{"compound": "a free-standing (001) film of 5 cation layers cut from rutile (P42/mnm) SnO2", "system": "bare", "method": "HSE06 on r2SCAN+rVV10 geometries", "remark": "not checked against measurements; the k-mesh can miss a band edge", "ionisation energy (mean of both faces) [eV]": 7.49, "electron affinity averaged over both surfaces [eV]": 5.27, "calculated E_g (counting any surface states) [eV]": 2.22}